First-principles data

## HfN (Fm-3m), Au dissolved, rich limits set by the pure elements or spontaneous vacancies, ignoring other compounds
RPBE on r²SCAN geometries results
remark: not checked against measurements
activation energy for interstitial diffusion at equilibrium under Hf-rich conditions, referenced to the most stable site: 8.02 eV
activation energy for interstitial diffusion at equilibrium under N-rich conditions, referenced to the most stable site: 8.13 eV